DFT results

RPBE predicts that the (114) surface of ZrIn3 (I4/mmm) has a ΔE_N (RPBE) of -0.17 eV.
RPBE predicts that the (110) facet of Ta₄MoFe (#123) (slab: large) has a ΔE_N (RPBE) of -2.56 eV.
RPBE gives the (010) facet of Sc₅In (#65) a ΔE_N (RPBE) of -3.48 eV.
RPBE predicts that the (101̄0) facet of Zr₃SiN₂ (#194) has a ΔE_N (RPBE) of -1.19 eV.
RPBE predicts that the (001) facet of Sc₄PtGe₃ (#25) has a ΔE_N (RPBE) of -0.45 eV.
RPBE predicts that the (112) facet of florenskyite (TiFeP) (slab: large) has a ΔE_N (RPBE) of -1.69 eV.
RPBE predicts that the (130) facet of Nb₃SiC (#63) has a ΔE_N (RPBE) of -1.48 eV.
RPBE predicts that the (001) surface of Ru4AlGe3 (P4/mmm) has a ΔE_N (RPBE) of 1.07 eV.
RPBE predicts that the (111) surface of Ba2Zn3Si (Fmmm) has a ΔE_N (RPBE) of -0.08 eV.
RPBE predicts that the (201̄) facet of Ba₂Cu₅Si₄ (#12) has a ΔE_N (RPBE) of -0.06 eV.
RPBE predicts that the (107) facet of Co₃Ni₄ (#139) has a ΔE_N (RPBE) of -0.05 eV.
RPBE gives the (001) facet of Zr₂P₃S (#99) a ΔE_N (RPBE) of 0.72 eV.